DFT results

amorphous Al2O3-doped SnO2 (16.3 mol% Al2O3) was studied in r2SCAN with HSE06's shift (remark: a learned potential made the glass), where its calculated Tauc-plot optical bandgap equals 2.681 eV and its refractive index n at λ = 633 nm equals 1.979.

Within r2SCAN+rVV10, a-Si0.86Ti0.14O2 (remark: a learned potential made the glass; the cells have voids) is found to have a harmonic heat capacity at 500 K of 0.941 J g⁻¹ K⁻¹ and a harmonic heat capacity at 600 K of 1.00 J g⁻¹ K⁻¹.

Within r2SCAN+rVV10, a-Sb17Se16Te67 (remark: a learned potential made the glass) is found to have a mass per unit volume of 5.657 g/cm3, an elastic modulus (E) of 19.755 GPa, a mean coordination number of 2.420, a mean bond length of 2.804 Å and a ΔE_form of 0.030 eV per atom.

Within r2SCAN+D3, a-Ge5Se21.9Si14Te59.1 (remark: a learned potential made the glass) is found to have an energy of formation per atom of -0.044 eV per atom.

In on Sr's site in amorphous SrTiO3 (mean over sites) was studied in r2SCAN (remark: the same calculation in HSE06 failed its lab check; a learned potential made the glass), where its (0/+) thermodynamic transition level above the valence band edge equals 3.02 eV, its (-/0) thermodynamic transition level above the valence band edge equals 2.32 eV and its (-/+) thermodynamic transition level above the valence band edge equals 2.67 eV.

Within r2SCAN+rVV10, amorphous Al48La23B16Si13 oxynitride with 31% N (remark: a learned potential made the glass) is found to have a harmonic heat capacity at 100 K of 0.195 J g⁻¹ K⁻¹, a harmonic heat capacity at 150 K of 0.305 J g⁻¹ K⁻¹, a harmonic heat capacity at 200 K of 0.398 J g⁻¹ K⁻¹, a harmonic heat capacity at 250 K of 0.475 J g⁻¹ K⁻¹, a harmonic heat capacity at 300 K of 0.537 J g⁻¹ K⁻¹ and a harmonic heat capacity at 400 K of 0.626 J g⁻¹ K⁻¹.

Within r2SCAN+rVV10, amorphous Ti30Si24Zr24Ge22 oxide (remark: a learned potential made the glass) is found to have a mass per unit volume of 3.938 g/cm3, an elastic modulus (E) of 91.863 GPa, an average coordination number of the cations of 4.980, a mean bond length of 1.893 Å and a ΔE_form of -2.924 eV per atom.

a-W0.5Si0.1B0.4 was studied in r2SCAN (remark: a learned potential made the glass; this method failed its lab check), where its total thermal conductivity at 100 K equals 1.71 W/(m·K), its total thermal conductivity at 150 K equals 2.43 W/(m·K), its total thermal conductivity at 200 K equals 3.12 W/(m·K), its total thermal conductivity at 250 K equals 3.81 W/(m·K), its total thermal conductivity at 400 K equals 5.88 W/(m·K) and its total thermal conductivity at 500 K equals 7.27 W/(m·K).

a-Al0.8Hf0.2OxNy (N/(N+O) = 0.5) was studied in r2SCAN+rVV10 (remark: a learned potential made the glass), where its minimum thermal conductivity at 300 K (Cahill-Pohl model) equals 1.3 W/(m·K), its Cahill–Pohl κ_min(T → ∞) equals 1.6 W/(m·K), its P-wave velocity VP equals 6.98 km/s and its shear-wave velocity VS equals 3.85 km/s.

Within r2SCAN+rVV10, amorphous Ge37Te56Se7 (remark: a learned potential made the glass; this method failed its lab check; its conductivities tend to be low) is found to have a harmonic Allen-Feldman heat conductivity at 300 K of 0.138 W/(m·K) and a thermal diffusivity at 300 K of 0.112 mm²/s.

amorphous Co50W50 was studied in r2SCAN (remark: a learned potential made the glass; some cells are partly ordered), where its harmonic heat capacity at 500 K equals 0.201 J g⁻¹ K⁻¹ and its harmonic heat capacity at 600 K equals 0.202 J g⁻¹ K⁻¹.

Within r2SCAN+rVV10, a-P8S12Sb55Se25 (remark: a learned potential made the glass) is found to have a mass per unit volume of 5.272 g/cm3, an elastic modulus (E) of 27.354 GPa, a mean coordination number of 2.777, a mean bond length of 2.684 Å and a ΔE_form of -0.044 eV per atom.

amorphous In6Ge5Se89 was studied in r2SCAN+rVV10 (remark: a learned potential made the glass; its conductivities tend to be high), where its minimum thermal conductivity at 300 K (Cahill-Pohl model) equals 0.25 W/(m·K), its Cahill–Pohl κ_min(T → ∞) equals 0.25 W/(m·K), its P-wave velocity VP equals 2.12 km/s and its shear-wave velocity VS equals 1.12 km/s.

Within HSE06, interstitial Ti in amorphous LaAlO3 (mean over sites) (remark: this method missed its lab check; a learned potential made the glass; only 1 of 6 sites gave a value) is found to have a vertical trap level above the valence band edge for q = +3 → +2 of 4.52 eV, an energy separation from the vertical +3 → +2 level up to the conduction band edge of 0.78 eV, a vertical trap level above the valence band edge for q = +2 → +1 of 5.22 eV and an energy separation from the vertical +2 → +1 level up to the conduction band edge of 0.07 eV.

Within r2SCAN+rVV10, amorphous Hf78W22 oxide (remark: a learned potential made the glass; this method failed its lab check; its conductivities tend to be low) is found to have a κAF(100 K) of 0.342 W/(m·K), a κAF(150 K) of 0.462 W/(m·K), a κAF(200 K) of 0.554 W/(m·K), a κAF(250 K) of 0.624 W/(m·K), a κAF(400 K) of 0.742 W/(m·K) and a κAF(500 K) of 0.780 W/(m·K).

a-C–H (80 at.% C and 20 at.% H, ρ = 2.796 g/cm³) was studied in r2SCAN+rVV10 (remark: a learned potential made the glass; the glass is under strong stress), where its p equals 16.6 GPa.

Within r2SCAN, a-Mo47N33Ti20 (remark: a learned potential made the glass; not converged) is found to have a thermopower at 300 K of -1.4 uV/K.

a-Si0.71La0.29OxNy (N/(N+O) = 0.28) was studied in a learned potential, where its density (d) equals 3.895 g/cm3, its atomic number density equals 72.216 atoms/nm³ and its average coordination number of the cations equals 4.901.

Within r2SCAN, amorphous Co75Fe12P13 alloy (remark: a learned potential made the glass; some cells are partly ordered) is found to have a harmonic heat capacity at 500 K of 0.439 J g⁻¹ K⁻¹ and a harmonic heat capacity at 600 K of 0.443 J g⁻¹ K⁻¹.

Within r2SCAN+rVV10, amorphous La53Al31Ti16 oxide (remark: a learned potential made the glass) is found to have a mass per unit volume of 5.110 g/cm3, an elastic modulus (E) of 84.311 GPa, an average coordination number of the cations of 5.825, a mean bond length of 2.257 Å and a ΔE_form of -3.541 eV per atom.

Within r2SCAN, Cr_Ti in a-Ti0.3333O0.6667 (arithmetic mean over sites) (remark: the same calculation in HSE06 failed its lab check; a learned potential made the glass) is found to have a (-/2+) thermodynamic transition level above the valence band edge of 1.30 eV.

a-Sn0.65In0.28Ga0.07O1.825 was studied in r2SCAN+rVV10 (remark: a learned potential made the glass; this method failed its lab check; its conductivities tend to be low), where its harmonic Allen-Feldman heat conductivity at 300 K equals 0.815 W/(m·K) and its thermal diffusivity at 300 K equals 0.332 mm²/s.

Within HSE06, N vacancy in amorphous Si4O5N2 (mean over sites) (remark: this method missed its lab check in oxides; a learned potential made the glass; HSE06 spreads holes too much in silica) is found to have a vertical trap level above the valence band edge for q = -1 → 0 of 1.12 eV and an energy separation from the vertical -1 → 0 level up to the conduction band edge of 4.23 eV.

Within r2SCAN+rVV10, a-SiO2-Al2O3-MgO-ZrO2 (28.9 mol% MgO, 15.6 mol% Al2O3 and 11.6 mol% ZrO2, balance SiO2) (remark: a learned potential made the glass) is found to have a mass per unit volume of 3.114 g/cm3, an elastic modulus (E) of 107.335 GPa, an average coordination number of the cations of 4.538, a mean bond length of 1.847 Å and a ΔE_form of -3.111 eV per atom.